DFT results

| formula | symmetry | functional | formation energy per atom [eV per atom] |
|---|---|---|---|
| CuCrO4 | P21/m | r²SCAN+U+rVV10 | -1.34 |
| MnNiSi | Pnma | r²SCAN | -0.53 |
| ThAgPO | P4/nmm | r²SCAN | -2.07 |
| CsZn4(BO3)3 | P2/c | r²SCAN | -2.14 |